DFT results

- amorphous InGaZnO4, O atom (bonded to 1 In and 2 Ga; 2.75 Å from the defect) at an O vacancy holding one H (charge -1; as H on metal; the missing O was bonded to 1 In, 1 Ga and 1 Zn; nearest metals In at 1.6 Å, Ga at 1.7 Å, Zn at 2.5 Å, Zn at 2.7 Å and Ga at 3.7 Å): DFT (r2SCAN) (remark: such values missed their lab check; a learned potential made the glass; metals trap two of the electrons, and in HSE06 such forms are almost never as stable as charge +1) electric quadrupole coupling constant C_Q of the O-17 nucleus 4.87 MHz, quadrupolar asymmetry parameter ηQ 0.56
- clean Mo(110), reaction iPrOH → C3H7O* + H* (by C-H scission; iPrOH = isopropanol), 1.12 nm² of surface per supercell: RPBE//r2SCAN+rVV10 (remark: not checked against measurements) ΔE_rxn (separated reactants → adsorbed products, surface annealed) -0.28 eV
- Mo_4 cluster supported on a MoTe2 monolayer, most stable cluster geometry obtained, surface reaction not included: HSE06+D3(BJ)//r2SCAN+rVV10 (remark: the same calculation in r2SCAN+rVV10 missed its lab check; the program warned about an electronic state) Eb/n relative to isolated gas-phase atoms (positive = bound) 2.82 eV
- the gas-phase reaction AlH3(NEtMe2) → AlH3 + NEtMe2: ωB97M(2)//PBE0-D3(BJ) (remark: this method missed its lab check) bond dissociation enthalpy, ΔH_298 133.9 kJ mol⁻¹
- T-phase (P42/nmc) HfO2 (100) film with 3 layers of metal ions and vacuum on both sides, clean slab, indexed to a 3.6 × 3.6 × 5.2 Å bulk cell: r2SCAN+rVV10 (remark: not checked against measurements; the film left that phase as it relaxed, and what it became depends on the search) mean bond distance from surface O to its 2 nearest-neighbor cations 2.00 angstrom, average Bader charge of 2-fold coordinated surface O -1.24 e, mean bond distance from surface O to its 3 nearest-neighbor cations 2.12 angstrom, average Bader charge of 3-fold coordinated surface O -1.32 e
- InP(110) (clean surface), reaction Si2H6(g) → SiH3* + SiH3* (dissociative adsorption; SiH3 goes to the In atom and SiH3 to the P atom) at two top atoms that surface each other across a trough (bare In and bare P), simulation box cross-sectional area: 1.47 nm2: r2SCAN+rVV10 transition-state shift in the cell's outward dipole with respect to the surface before the reaction step -0.03 e Å, Hirshfeld atomic charge q of the In reaction center at the transition state 0.25 e, Hirshfeld atomic charge q of the P reaction center at the transition state -0.21 e, change in the cell's outward dipole (with the products adsorbed, from the surface before the step) -0.07 e Å
- Si(111) terminated with one H per outermost Si atom, etch step (*Si)SiCl3 + Cl(g) → *Si• + SiCl4(g) (Cl• breaking the last Si-Si back bond; once the site has reacted with 2 HCl), periodic surface cell, 1.15 nm² in area: RPBE//r2SCAN+rVV10 (remark: not checked against measurements; the path was followed in a higher electronic state; without the halogen atom's spin-orbit coupling) energy of the adsorbed products relative to the separated reactants, before desorption -3.23 eV
- amorphous SiO2 with a free OH density of 1.4 nm⁻², etch step (*O)3Si(OH) + H2O(g) → (*O)2Si(OH)2 + *OH (H2O breaking the Si-O back bond), Si site, reactant r(Si-O) = 1.62, 1.64, 1.64, 1.66 Å, rupture of the 1.66 Å bond, A_cell = 1.45 nm²: HSE06-D3(BJ)//r2SCAN+rVV10 with a ωB97M-V cluster correction (remark: not checked against measurements; one patch of a glass that a learned potential made; one site of one small amorphous model; the surface is metastable, as it has a lower form) initial-state adsorption energy Ead (negative for binding) -1.06 eV
- (0001) surface of β-Si3N4 bearing 6.0 NH2 and 6.0 NH per square nanometer, band of the skeletal bend at C bonded to Mo and O (mixed with the skeletal bend at Mo bonded to five C and N; the lower in wavenumber of 2 such; one mode per cell) at the reacting site after the step Mo(CO)6 → Mo(CO)5* + CO, computational cell 1.5 nm² in area: r2SCAN+rVV10 (remark: not checked against measurements; the product may have lower forms) IIR per cell (E ⊥ surface) 0.1 km/mol
- heterostructure of monolayer SnSe2 on polar monolayer CuInP2Se6, √3×√3 supercell stacked on 1×1 with a 30° rotation, lattice mismatch taken up by the polar layer, whose dipole points away from the SnSe2 on its side without Cu: r2SCAN+rVV10 (remark: not checked against measurements) Eb 15.41 meV/Å^2, van der Waals gap (distance between facing atomic planes) 3.190 angstrom, voltage of the top-side vacuum with respect to the bottom-side vacuum -0.452 V, polar-layer-to-SnSe2 electron transfer per unit area 3.10 ×10¹² cm⁻²
- Mg_Ru in a-Ru37Ta37N26, site-averaged: DFT (r2SCAN) (remark: not checked against measurements; a learned potential made the glass; only 2 sites gave a value) energy of substitution with Mg and Ru chemical potentials taken from the bulk elements 0.52 eV
- vacant O site in amorphous Ga2O3, 180-atom cell, configuration 7, Fermi energy at the conduction band edge, ½O2 reference: DFT (r2SCAN) (remark: a learned potential made the glass; not checked against measurements) minimum formation energy among the sites for charge +2 2.86 eV
- a single Mo adatom on Cu(100) with Ta in a quarter of its top layer: DFT-PBEsol (remark: not checked against measurements; the adatom is metastable, as it's lower once it enters or rearranges the surface; it may sink or react before it hops; the adatom is partly embedded, or the surface buckles under it; the added element's arrangement is assumed) adatom migration barrier for hopping in the most favorable direction 1.161 eV, adatom–surface atom exchange barrier, Eex 0.249 eV
- reaction Ru(Me-amd)* + H* → Ru* + HMe-amd* on Ru(10-15), HMe-amd: N,N'-dimethylacetamidine, Me-amd: N,N'-dimethylacetamidinate: rev-vdW-DF2 (remark: this method puts whole depositions too far uphill) reaction energy at infinite separation of the adsorbed species 0.24 eV
- Cl at an interstitial site in amorphous In-Ga oxide (In:Ga = 3:1 at. ratio), at a site where it rests at charge -1 as a chloride ion, with Cl bonded to In at 2.54 Å, In at 2.60 Å, Ga at 2.61 Å, In at 2.91 Å, In at 2.96 Å, Fermi level at the conduction band minimum, against ½Cl2: DD-PBE0 (remark: a learned potential made the glass; not checked against measurements; one site in one model) energy required to form the defect in charge state -1 -0.28 eV
- 3C-carborundum (F-43m, #216), Na-on-C substitution, defect charge +3, Na in a relaxed off-site position, scattering by free carriers excluded: r2SCAN + T-matrix and Boltzmann transport (remark: this method missed its lab check on dopants that give free carriers; the defect's scattering is probably a little low; rough, as an atom is too loosely held to be harmonic) critical defect concentration for a 10% drop in κL at 300 K 9.1e+17 cm^-3, critical defect concentration for a 50% drop in κL at 300 K 2.6e+19 cm^-3